MgScSe2I (#119)
functional: PBEsol+SOC
conduction-band effective mass: 0.58 m_e

CdZnS2 (#8), [100], [010] shear strain component = +3.6%
functional: GGA-PBE
conduction-band effective mass: 0.16 m_e

Y2ScAlO6 (#123)
functional: GGA-PBEsol
conduction-band effective mass: 0.48 m_e

HfPtS4 (P2/m), -4.5% uniaxial strain along [001], other dimensions held
functional: PBE+D3(BJ)
remark: doubtful
conduction-band effective mass: 0.41 m_e

Al4SbAs3 (P3m1)
functional: GGA-PBEsol
conduction-band effective mass: 0.14 m_e

zinc-blende BP (F-43m)
functional: PW91
conduction-band effective mass: 0.31 m_e
measured: electron mass 0.67 m_e (zincblende, 300 K)

Ba2LaSbO6 (#12)
functional: WC
conduction-band effective mass: 0.53 m_e

HfSiC2 (P3m1)
functional: LDA
conduction-band effective mass: 0.77 m_e

ScIn2AlO6 (#187), lattice fixed to that of ScGa2AlO6
functional: r²SCAN+rVV10
remark: doubtful
conduction-band effective mass: 0.70 m_e

Hf2SSe3 (#164), P-3m1 atomic arrangement with 25% mixed pairs
functional: LDA
remark: doubtful: the gap is so narrow that the bands may be inverted
conduction-band effective mass: 0.41 m_e

WMoS4, 2D slab, uniaxially strained by +1.5% along a shortest lattice vector, transverse dimensions unchanged
functional: GFN1-xTB (tight binding)
conduction-band effective mass: 0.47 m_e

SnPI (Cm), +1.12% shear strain between [010] and [001]
functional: LDA
conduction-band effective mass: 0.24 m_e

Mg2TiSiO6 (R3)
functional: GGA-PBE
conduction-band effective mass: 2.13 m_e

Na2Hf3Cl8 (#160)
functional: GLLB-SC
remark: doubtful
conduction-band effective mass: 3.09 m_e

Zr3TiO8 (#121), biaxially strained by -0.75% in the (001) plane
functional: GGA-PBE
conduction-band effective mass: 2.85 m_e

cubic rubidium fluorosilicate, uniaxial [001] strain of +0.5%
functional: r²SCAN
conduction-band effective mass: 0.54 m_e

RbPbI2Br (#47), pressurized to 3 GPa
functional: optB88-vdW
conduction-band effective mass: 0.31 m_e

CdHg5Te6 (C2)
functional: GLLB-SC
conduction-band effective mass: 0.32 m_e

Ba2ZrTiO6 (P4/mmm)
functional: PBE+U
remark: doubtful
conduction-band effective mass: 0.80 m_e

In2AlN3 (P3m1), +2% biaxial strain in the (0001) plane
functional: mBJ
conduction-band effective mass: 0.17 m_e

Hf2S3Se (#156), biaxially strained by +3% in the (0001) plane
functional: PBE+D3(BJ)
conduction-band effective mass: 0.73 m_e

H12CuSnN2O6 (#2), biaxially strained by +3% in the (100) plane
functional: PBEsol+D3
conduction-band effective mass: 3.43 m_e

B3PAsSb (#8)
functional: GGA-PBEsol
conduction-band effective mass: 0.29 m_e

CsRbO (#216), biaxially strained by -1.5% in the (001) plane
functional: r²SCAN
conduction-band effective mass: 0.36 m_e

Ti3SnO8 (#12), biaxially strained by +2.4% in the (001) plane
functional: LDA
conduction-band effective mass: 0.71 m_e

MgGeN2 (P21/c)
functional: GGA-PBE
conduction-band effective mass: 0.23 m_e

half-Heusler ScPtSb (#216)
functional: rev-vdW-DF2
conduction-band effective mass: 1.15 m_e

Pb2TiSnO6 (#123)
functional: mBJ
conduction-band effective mass: 0.98 m_e

PbGe3Se4 (Pm), +1.5% biaxial strain in the (001) plane
functional: LDA
conduction-band effective mass: 0.25 m_e

Mo4SeTe7 (P3m1), +1% uniaxial strain along [1-100], other dimensions held
functional: LDA
remark: doubtful: the gap is so narrow that the bands may be inverted
conduction-band effective mass: 0.77 m_e

YInAlN3 (#107)
functional: GGA-PBEsol
remark: doubtful
conduction-band effective mass: 0.30 m_e

Al2PAs (R3m)
functional: GGA-PBEsol
conduction-band effective mass: 0.31 m_e